Calculated properties

bare α-Al2O3(1-102) slab, etch step CH3F(g) → CH3 (on 1 O) + F (on 1 Al) (CH3F breaking its C-F bond), 1.22 nm² cell | r2SCAN+rVV10 (remark: not checked against measurements) | energy of adsorption before reaction (negative = favourable): -0.93 eV | energy of the product state with respect to the non-interacting reactants: -1.69 eV
clean Ni(100), etch step NF3(g) → 2 F (each on 2 Ni) + NF (on 4 Ni) (NF3 breaking its N-F bond), 0.96 nm² cell | rev-vdW-DF2//r2SCAN+rVV10 (remark: not checked against measurements) | adsorption energy of the reactant in the initial state, negative when bound: -0.47 eV | reaction energy ΔE_r from the isolated reactants to the product: -6.13 eV
GaN(0001) with three Cl for every four top Ga atoms, etch step *GaCl + HCl(g) → *GaCl-Cl + H (on 1 N), where Cl is shared with Ga and Ga (HCl splitting its H-Cl bond), at a site where one Ga atom starts bonded to N at 1.94, N at 1.95, N at 1.97, Cl at 2.17 Å, 1.05 nm² cell | r2SCAN+rVV10 (remark: not checked against measurements; the polar slab has an unscreened field) | adsorption energy of the reactant in the initial state, negative when bound: -0.20 eV | reaction energy ΔE_r from the isolated reactants to the product: 0.77 eV
Cl-covered Ge(001)-2×1, reaction GeH2(g) + Cl* → GeH2Cl* (insertion in a surface bond) at a surface Sn atom next to Ge, 2.56 nm² cell | RPBE//r2SCAN+rVV10 (remark: not checked against measurements) | ΔE_ads before reaction (negative if bound): -0.60 eV | overall reaction energy, from the separated reactants to the product: -1.70 eV
Si(100)-(2×1), with one H on each dimer atom, reaction Si-H* + TaCl5 → Si-Cl* + TaHCl4 (ligand's swap with surface hydrogen), 1.18 nm² cell | HSE06-D3(BJ)//r2SCAN+rVV10 with a ωB97M-V cluster correction (remark: not checked against measurements) | pre-reaction adsorption energy (negative = energetically favorable): -0.94 eV | reaction energy from separated reactants to separated products: 0.18 eV | energy change on going from infinitely separated reactants to surface-bound products, before any desorb: -0.41 eV | desorption energy E_des of the gaseous product: 0.59 eV
α-cristobalite SiO2(101) with a single-silanol surface concentration of 4.9 × 10¹⁴ cm⁻², reaction O-SiHMe2* + NH3 → O-SiMe2(NH2)* + H2 (co-reactant's ligand exchange; following O-H* + SiH2Me2 → O-SiHMe2* + H2; the grafted Si is bonded to one O of the surface), 1.63 nm² cell | RPBE//r2SCAN+rVV10 (remark: not checked against measurements) | pre-reaction adsorption energy (negative = energetically favorable): -0.34 eV | reaction energy from separated reactants to separated products: -0.61 eV | energy change on going from infinitely separated reactants to surface-bound products, before any desorb: -0.60 eV | desorption energy E_des of the gaseous product: 0.00 eV
amorphous HfO2 with 6.7 × 10¹⁴ OH groups/cm², reaction O-H* + HfCp(NMe2)3 → O-Hf(C5H5)(NMe2)2* + HNMe2 (first ligand exchange), 1.19 nm² cell | r2SCAN+rVV10 (remark: not checked against measurements; includes a rearrangement of the surface; one patch of a glass that a learned potential made) | pre-reaction adsorption energy (negative = energetically favorable): -1.66 eV
β-Si3N4(0001) slab with 6.0 NH2 and 6.0 NH surface sites per nm², reaction N-H* + B(OMe)3 → N-B(OMe)2* + MeOH (first ligand exchange), 1.50 nm² cell | r2SCAN+rVV10 (remark: not checked against measurements) | pre-reaction adsorption energy (negative = energetically favorable): -0.57 eV | reaction energy from separated reactants to separated products: 0.03 eV | energy change on going from infinitely separated reactants to surface-bound products, before any desorb: -0.30 eV | desorption energy E_des of the gaseous product: 0.34 eV
fluorinated wurtzite ZnO(10-10), with 11.9 F per nm², ligand transfer F* + BI3 → I* + BFI2, which hands I to a top Zn atom (originally bonded to 4 F and 1 O), 1.34 nm² cell | HSE06-D3(BJ)//r2SCAN+rVV10 (remark: not checked against measurements; the surface is metastable, as it has a lower form) | adsorption energy of the reactant in the initial state, negative when bound: -1.60 eV | E(adsorbed products) − E(separated reactants): -1.63 eV | ΔE_rxn (separated reactants → separated products, lowest-energy surface configuration found): -1.77 eV
adsorbate-free InP(001)-2×4 with mixed dimers, reaction NH3(g) → NH2* + H* (dissociative adsorption; NH2 goes to the In atom and H to the P atom) at the two atoms of one dimer (bare In and bare P), 2.77 nm² cell | HSE06-D3(BJ)//r2SCAN+rVV10 (remark: not checked against measurements) | pre-reaction adsorption energy (negative = energetically favorable): -0.84 eV | ΔE from reactants at infinite separation to product: -0.08 eV
bare TiN(100) facet, reaction SiH3(NiPr2) → SiH3* + NiPr2* (dissociative adsorption), 1.16 nm² cell | r2SCAN+rVV10 (remark: not checked against measurements; its electronic state is in doubt) | ΔE_ads before reaction (negative if bound): -1.69 eV | overall reaction energy, from the separated reactants to the product: -0.35 eV
Ge(111) with one H on each top Ge atom, etch step (*Ge)SiH2(OH) + H(g) → *Ge• + SiH3(OH)(g) (H• breaking the last Si-Ge back bond, from the Si side), 1.25 nm² cell | r2SCAN+rVV10 (remark: not checked against measurements) | adsorption energy of the reactant in the initial state, negative when bound: -0.05 eV | reaction energy from the separated reactants to the separated products: -1.14 eV | E(adsorbed products) − E(separated reactants): -1.39 eV | desorption energy (E_des) of the gas-phase product: 0.25 eV
fluorinated (111) surface of cubic bixbyite Y2O3, 3.1 F atoms/nm², ligand transfer F* + SiHCl(CH3)2 → Cl* + SiHF(CH3)2, which hands Cl to a top Y atom (originally bonded to 3 O and 3 F), 1.94 nm² cell | RPBE//r2SCAN+rVV10 (remark: not checked against measurements; the reagent may bind far more strongly at the surface's O) | adsorption energy of the reactant in the initial state, negative when bound: 0.17 eV
H-covered AlN(000-1), reaction CH3(g) + H* → CH4(g) (abstraction by a radical) at a surface N atom, H on three top atoms in four, 1.00 nm² cell | r2SCAN+rVV10 (remark: not checked against measurements) | pre-reaction adsorption energy (negative = energetically favorable): -0.21 eV | reaction energy from separated reactants to separated products: 0.04 eV | energy change on going from infinitely separated reactants to surface-bound products, before any desorb: -0.14 eV | desorption energy E_des of the gaseous product: 0.19 eV
hydroxylated monoclinic ZrO2(-111), with 4.5 bridging OH per nm², reaction O-H* + Sn(NMe2)4 → O-Sn(NMe2)3* + HNMe2 (first ligand exchange), 1.33 nm² cell | rev-vdW-DF2//r2SCAN+rVV10 (remark: not checked against measurements; includes a rearrangement of the surface) | pre-reaction adsorption energy (negative = energetically favorable): -1.85 eV
clean AlAs(001)-c(4×4)β, reaction PH3(g) → PH2* + H* (dissociative adsorption) at the two atoms of one dimer (bare As and bare As), the dimer is the middle one of its block, 1.28 nm² cell | rev-vdW-DF2//r2SCAN+rVV10 (remark: not checked against measurements) | pre-reaction adsorption energy (negative = energetically favorable): -0.23 eV